Calculated properties

At the diffusion Monte Carlo on cohesion (with LDA's fixed nodes, against r²SCAN) level, SrAl2As2O7 (R32) shows a DMC correction to E_coh of 0.00 eV/atom.
According to diffusion Monte Carlo on cohesion (with LDA's fixed nodes, against r²SCAN+rVV10), Sb3AsS6 (Pmc21) has a DMC correction to E_coh of -0.33 eV/atom.
According to diffusion Monte Carlo on cohesion (with LDA's fixed nodes, against r²SCAN), Ba3P2S8 (P-3m1) has a DMC correction to E_coh of -0.10 eV/atom.
At the diffusion Monte Carlo on cohesion (with LDA's fixed nodes, against r²SCAN) level, BN (F-43m) shows a DMC correction to E_coh of 0.03 eV/atom.